MACE-MPA-0 (machine-learned potential) run on InGa2AlSb4 in #38, (100) biaxial strain, ε = -1% finished: mean atomic volume = 30.9 Å3/atom
PET-MAD-S 1.6 (machine-learned potential) run on MgIn2Se4 in #82 finished: mean atomic volume = 28.8 Å3/atom
DFT (PBEsol) run on WMoPt2 in #139 finished: mean atomic volume = 15.0 Å3/atom
HSE06 hybrid DFT run on Nb11Os in #71 finished: mean atomic volume = 17.4 Å3/atom